Simulation summary

r²SCAN ΔSCF on r²SCAN+rVV10 geometries run on clean (0001) surface of ruthenium, Cl atom (in Cl3Hf; bonded to Hf) of the adsorbed product of the step HfCl4 → HfCl3* + Cl*, adsorption density 0.99 nm⁻² (remark: its lab check passed, but had no case like this; the product may have lower forms) finished: core-level Cl 2p3/2 binding energy (from the Fermi level, calibrated to one measured line) = 198.71 eV
PBEsol ΔSCF on r²SCAN+rVV10 geometries run on (101) face of alpha-cristobalite SiO2 carrying 4.9 hydroxyls per square nanometre as single silanols, Cl atom (in C10H10ClHf; bonded to Hf; accepting 2 H bonds from O) of the adsorbed product of the step O-H* + HfCp2Cl2 → O-Hf(C5H5)2Cl* + HCl, adsorption density 0.61 nm⁻² (remark: its lab check passed, but had no case like this; the product may have lower forms) finished: core-level Cl 2p3/2 binding energy (from the vacuum level of the adsorbate-free surface, calibrated to one measured line) = 204.87 eV
PBEsol ΔSCF on r²SCAN+rVV10 geometries run on bare Mo(110), Cl atom (bonded to Hf, and to 2 Mo of the surface) of intact adsorbed HfCl4, coverage 0.89 per nm² (remark: its lab check passed, but had no case like this) finished: core-level Cl 2p3/2 binding energy (from the Fermi level, calibrated to one measured line) = 199.57 eV
HSE06 ΔSCF on r²SCAN+rVV10 geometries run on H-covered Si(100)-p(2×1) with all dimers doubly occupied (one H per dimer Si), Cl atom (in Cl3In; bonded to In; one of 2 alike) of reacted InCl3 (inserted into a surface Si-Si bond), adsorption density 0.85 nm⁻² (remark: its lab check passed, but had no case like this; other products may be lower) finished: core-level Cl 2p3/2 binding energy (from the vacuum level of the adsorbate-free surface, calibrated to one measured line) = 202.69 eV
HSE06 ΔSCF on r²SCAN+rVV10 geometries run on hydroxylated α-Al2O3(0001) surface with 15.3 bridging OH groups per nm², Cl atom (bonded to Si; accepting 2 H bonds from O; one of 2 alike) of intact adsorbed Si2Cl6, adsorption density 0.73 nm⁻² (remark: its lab check passed, but had no case like this; partly dissociated, with a bond stretched by over 18%; a bond of the surface opens) finished: core-level Cl 2p3/2 binding energy (from the vacuum level of the adsorbate-free surface, calibrated to one measured line) = 202.12 eV
r²SCAN ΔSCF on r²SCAN+rVV10 geometries run on bare a-InGaZnO4, Cl atom (bonded to B) of intact adsorbed BCl3, adsorption density 0.86 nm⁻² (remark: its lab check passed, but had no case like this; one small patch, and a learned potential made the glass; partly dissociated, with a bond stretched by over 18%; at best metastable, as a reacted form is lower) finished: core-level Cl 2p3/2 binding energy (from the vacuum level of the adsorbate-free surface, calibrated to one measured line) = 205.25 eV
PBEsol ΔSCF on r²SCAN+rVV10 geometries run on Ir(111) with one fcc-bound O atom per four top-layer Ir atoms (2×2 periodicity), Cl atom (bonded to Al; one of 2 alike) of intact adsorbed AlCl3, adsorption density 0.98 nm⁻² (remark: its lab check passed, but had no case like this) finished: core-level Cl 2p3/2 binding energy (from the Fermi level, calibrated to one measured line) = 198.30 eV
r²SCAN ΔSCF on r²SCAN+rVV10 geometries run on bare Cu(111), Cl atom (bonded to Al, and to Cu of the surface) of intact adsorbed AlMe2Cl, coverage 1.14 per nm² (remark: its lab check passed, but had no case like this) finished: core-level Cl 2p3/2 binding energy (from the Fermi level, calibrated to one measured line) = 198.48 eV